## Ag2AsPSe4 in P1
r2SCAN+rVV10 results
average Bader charge of Ag: 0.31 e
average Bader charge of As: 0.53 e
average Bader charge of P: 0.37 e
average Bader charge of Se: -0.38 e

## Ca4 Cs7 N45 in P-1
r2SCAN results
average Bader charge of Cs: 0.90 e
average Bader charge of Ca: 1.64 e
average Bader charge of N: -0.29 e

## Cl5 Fe1 Na1 Tl1 in C2/c
r2SCAN+U+rVV10 results
average Bader charge of Na: 0.88 e
average Bader charge of Tl: 0.78 e
average Bader charge of Fe: 1.62 e
average Bader charge of Cl: -0.66 e

## Hf1 Sc2 Te6 Tl2 in C2/m
r2SCAN+rVV10 results
average Bader charge of Tl: 0.52 e
average Bader charge of Sc: 1.69 e
average Bader charge of Hf: 1.87 e
average Bader charge of Te: -1.05 e

## Ba2 In3 Sn1 in Cm
r2SCAN results
average Bader charge of Ba: 1.18 e
average Bader charge of In: -0.49 e
average Bader charge of Sn: -0.89 e

## F12 Li3 Mg4 Na1 in Im-3
r2SCAN results
average Bader charge of Na: 0.92 e
average Bader charge of Li: 0.92 e
average Bader charge of Mg: 1.79 e
average Bader charge of F: -0.90 e

## Co1 H3 Rb1 in P6_3/mmc
r2SCAN results
average Bader charge of Rb: 0.80 e
average Bader charge of Co: 0.47 e
average Bader charge of H: -0.42 e

## Al1 Sc2 Y6 in P4_2/mnm
r2SCAN results
average Bader charge of Y: 0.75 e
average Bader charge of Sc: -0.91 e
average Bader charge of Al: -2.66 e

## Ca1 F6 Mg1 V1 in P-31c
r2SCAN+U results
average Bader charge of Ca: 1.71 e
average Bader charge of Mg: 1.79 e
average Bader charge of V: 1.61 e
average Bader charge of F: -0.85 e

## Ga1 Rh1 Sc1 in P-62m
r2SCAN results
average Bader charge of Sc: 1.59 e
average Bader charge of Rh: -1.53 e
average Bader charge of Ga: -0.06 e

## Ac1 I6 In1 Na2 in R3
r2SCAN+rVV10 results
average Bader charge of Na: 0.87 e
average Bader charge of In: 0.67 e
average Bader charge of Ac: 2.05 e
average Bader charge of I: -0.74 e

## Ga2 Ir3 S2 in R-3m
r2SCAN results
average Bader charge of Ir: -0.24 e
average Bader charge of Ga: 0.87 e
average Bader charge of S: -0.50 e

## Cl5 Gd2 in P2_1/m
r2SCAN+rVV10 results
average Bader charge of Gd: 1.84 e
average Bader charge of Cl: -0.74 e

## Y3Pt7Si4 in C2/m
r2SCAN results
average Bader charge of Y: 1.81 e
average Bader charge of Pt: -1.19 e
average Bader charge of Si: 0.72 e

## Na4H3Cl in R-3m
r2SCAN results
average Bader charge of Na: 0.84 e
average Bader charge of H: -0.83 e
average Bader charge of Cl: -0.88 e

## AuU(PO4)2 in C2/m
r2SCAN+U results
average Bader charge of Au: 0.55 e
average Bader charge of U: 3.07 e
average Bader charge of P: 3.89 e
average Bader charge of O: -1.42 e

## Ni1 Sb2 Y1 in P4/nmm
r2SCAN results
average Bader charge of Y: 1.69 e
average Bader charge of Ni: -0.40 e
average Bader charge of Sb: -0.64 e

## Nb5 Ta2 Ti4 in P-1
r2SCAN results
average Bader charge of Ti: 0.81 e
average Bader charge of Ta: -0.63 e
average Bader charge of Nb: -0.40 e

## Mg3 Pd1 Pt2 in Cmmm
r2SCAN results
average Bader charge of Mg: 1.61 e
average Bader charge of Pd: -1.28 e
average Bader charge of Pt: -1.78 e

## Ba2Pd6PtSi in C2/m
r2SCAN results
average Bader charge of Ba: 1.33 e
average Bader charge of Pd: -0.47 e
average Bader charge of Pt: -0.76 e
average Bader charge of Si: 0.91 e

## Au1 Mg1 Pt1 Zn1 in F-43m
r2SCAN results
average Bader charge of Mg: 1.64 e
average Bader charge of Pt: -1.27 e
average Bader charge of Au: -0.94 e
average Bader charge of Zn: 0.57 e

## Mn1 Nb1 O4 in Pm
r2SCAN+U results
average Bader charge of Mn: 1.84 e
average Bader charge of Nb: 2.87 e
average Bader charge of O: -1.18 e

## AgWO4 in P2/c
r2SCAN results
average Bader charge of Ag: 1.15 e
average Bader charge of W: 3.09 e
average Bader charge of O: -1.06 e

## Al2 Sc1 Y6 in C2/m
r2SCAN results
average Bader charge of Y: 0.56 e
average Bader charge of Sc: 1.01 e
average Bader charge of Al: -2.09 e